Calculated properties

We ran HSEsol on triclinic Li₈Sn₁₁RuBr₃₂ in P1 and found that its calculated band gap is 2.74 eV.
When trigonal BaPbBi₄NiTiSi₁₂O₃₆ in P3 is calculated with G0W0 with spin-orbit coupling, the calculated band gap is 3.43 eV.
We ran HSE on rhombohedral TlMgHgNbO₆ in R3 and found that its calculated band gap is 2.56 eV.
We ran HSE on triclinic MoTeO₆ in P-1 and found that its calculated band gap is 3.15 eV.
We ran r²SCAN on rhombohedral SnSbTe₃ in R3m and found that its calculated band gap is 0.00 eV.
We ran DD-r2SCANH with spin-orbit coupling on Sc2HfO5 in P-1 and found that its calculated band gap is 6.60 eV.
We ran G0W0 with spin-orbit coupling on scheelite-type NaBiMo₂O₈ in I-4 and found that its calculated band gap is 3.81 eV.
We ran r²SCAN on orthorhombic Zn₂SiS₄ in C222₁ and found that its calculated band gap is 3.09 eV.
When orthorhombic InAl₇Sb₈ in Pmn2₁ is calculated with HSE06 with spin-orbit coupling, the calculated band gap is 1.27 eV.
When tetragonal RbInSe₂ in I-42d is calculated with HSE, the calculated band gap is 2.21 eV.
We ran HSE on monoclinic KBa₅BiZn₃Ge₅O₂₁ in P2₁ and found that its calculated band gap is 2.36 eV.
We ran r2SCANh on Hf15Ti7IrNbO48 in Cmm2 and found that its calculated band gap is 2.07 eV.
We ran GGA-PBEsol on trigonal Zr₈Ti₄In₄C₆Bi₃As in P-3m1 and found that its calculated band gap is 0.00 eV.
When rhombohedral PbBiAlTiO₆ in R3m is calculated with r²SCAN, the calculated band gap is 2.99 eV.
We ran HSE on orthorhombic Cs₂CaSiO₄ in Pca2₁ and found that its calculated band gap is 5.44 eV.
We ran HSEsol on rhombohedral Mg₃₁BAsSe₃₁ in R3m and found that its calculated band gap is 2.59 eV.
When tetragonal Ti₅N₆ in P-4m2 is calculated with r²SCAN, the calculated band gap is 0.00 eV.
We ran r²SCAN on orthorhombic Y₅N₃Te₃ in Cmcm and found that its calculated band gap is 1.28 eV.
When triclinic Cu₁₄Hg₆In₁₄BPS₃₄ in P1 is calculated with r2SCANh, the calculated band gap is 0.81 eV.
We ran HSE on hexagonal Cr₃Nb₉S₁₆ in P-6 and found that its calculated band gap is 0.00 eV.
When cubic K₂Sn₂O₃ (start: r²SCAN) is calculated with GW (G0W0@r2SCAN), the calculated band gap is 2.48 eV.
We ran HSE on orthorhombic BaGaAsO in Cmcm and found that its calculated band gap is 0.88 eV.
We ran r2SCAN+rVV10 on trigonal Sn(SO₄)(SeO₄) in P-3 and found that its calculated band gap is 3.27 eV.
We ran r²SCAN on rhombohedral CoNi in R-3m and found that its calculated band gap is 0.00 eV.
As measured, YNbO4 (C2/c) has an optical gap of 4.3 eV (luminescence excitation spectrum). When YNbO4 in P2/c is calculated with HSE, the calculated band gap is 4.97 eV.
We ran HSE on trigonal Mg₂Zn₂Ta₂O₉ in P-3c1 and found that its calculated band gap is 4.98 eV.
We ran HSE on rhombohedral Gd₄Si₃O₁₂ in R3 and found that its calculated band gap is 6.48 eV.
We ran r2SCAN+rVV10 on rhombohedral CdCoS₂ in R-3m and found that its calculated band gap is 0.56 eV.
We ran r²SCAN on monoclinic Mn₂Co₂Al₇ in C2/m and found that its calculated band gap is 0.00 eV.
We ran r2SCANh on tetragonal Mg₁₁As₄Se₅ in I-4m2 and found that its calculated band gap is 2.41 eV.
When tetragonal Mg₇Be₈PbSn₁₆P₃₂ in P-4 is calculated with r2SCANh, the calculated band gap is 0.51 eV.
When tetragonal B₄AsP₃ in I-42m is calculated with an optimally tuned hybrid with spin-orbit coupling, the calculated band gap is 1.97 eV.